Within hybrid DFT (HSE06), HfO(OH)Cl (space group C2/m) is found to have a calculated band gap of 5.92 eV.
Within r2SCAN+U, tetragonal Pa2MnO6 (space group P42/mnm) is found to have a largest site-resolved magnetic moment of 4.31 Bohr magnetons, a magnetisation μ_0M of 0.00 T and a ferromagnetic stabilization energy relative to the lowest competing magnetic order of -1 meV per magnetic atom.
Within r2SCAN+rVV10, monoclinic PtCu2Cl4F2 (space group C2/m) is found to have a bulk modulus of 21 GPa.
zircon-type VEuO4 was studied in the free ion's multiplets, where its effective magnetic moment of the free f ion at 300 K equals 3.1 Bohr magnetons.
rhombohedral GaCoMn2 (space group R-3m) was studied in DFT (r2SCAN), where its atomic volume equals 13.0 Å3/atom.
Within DFT (r2SCAN), orthorhombic Mn2KAsS (space group Pnma) is found to have a largest site-resolved magnetic moment of 4.12 Bohr magnetons, a magnetisation μ_0M of 0.00 T and a ferromagnetic stabilization energy relative to the lowest competing magnetic order of -247 meV per magnetic atom.
Within DFT (r2SCAN), monoclinic PdFeGe2 (space group P21/m) is found to have a density ρ of 8.58 g/cm³, an energy above the lowest-energy combination of other phases of 68 meV atom⁻¹, a cohesion energy of 4.30 eV/atom and a total density of states (TDOS) at E_F of 0.30 per eV per atom.
Within r2SCAN+U, tetragonal MgBa4O5 (space group I4/m) is found to have a calculated lowest direct bandgap of 2.70 eV.
tetragonal Fe4ZrYSi4 (space group P4/mmm) was studied in DFT (r2SCAN), where its atomic volume equals 14.9 Å3/atom.
rhombohedral DyRbSe2 (space group R-3m) was studied in hybrid DFT (HSE06) (remark: 4f levels left out), where its calculated lowest direct bandgap equals 3.57 eV.
Within hybrid DFT (HSE06), monoclinic Re2Hg3O8S2 (space group C2/c) is found to have a net spin moment of 0.00 μ_B/atom.
orthorhombic In7Au6La5 (space group Amm2) was studied in DFT (r2SCAN), where its net spin moment equals 0.00 μ_B/atom.
Within PBEsol+U+V (U and V by linear response), monoclinic MnCrO4H2 (space group P21/c) (element: Mn) is found to have a largest atomic magnetic moment from PBEsol+U+V of 3.51 Bohr magnetons.
triclinic NaRbCsAs7 (space group P1) was studied in DFT (r2SCAN), where its calculated band gap equals 1.54 eV.
hexagonal Rh3Pa3Th4 (space group P63mc) was studied in DFT (r2SCAN), where its density ρ equals 12.41 g/cm³, its cohesion energy equals 6.39 eV/atom and its total density of states (TDOS) at E_F equals 1.217 per eV per atom.
tetragonal MoMnCl4 (space group P422) was studied in r2SCAN+U, where its largest site-resolved magnetic moment equals 4.39 Bohr magnetons and its magnetisation μ_0M equals 0.00 T.